CaAgZn2 (Fm-3m) was studied in MACE-MPA-0 (machine-learned potential) (remark: without LO-TO splitting), where its highest Γ-point phonon frequency equals 202 cm^-1. Within MACE-MPA-0 (machine-learned potential), a two-dimensional structure of Sb2Te3 (remark: without LO-TO splitting) is found to have a highest Γ-point phonon frequency of 172 cm^-1.